According to HSE06 on r²SCAN geometries, an O atom (bonded to 1 In and 2 Ga; to 2 In and 2 Ga without the defect; 2.28 Å from the defect) at interstitial H (charge -1; as H on metal; nearest metals Ga at 1.6 Å, In at 2.5 Å, In at 2.5 Å, Zn at 2.6 Å and Ga at 2.6 Å) in low-density a-InGaZnO4 model with ρ = 5.53 g·cm⁻³ (remark: such values missed their lab check; a learned potential made the glass; usually not the lowest form at this charge; the sign means little, as η is near 1) has a nuclear quadrupole coupling constant C_Q of ¹⁷O of -3.16 MHz.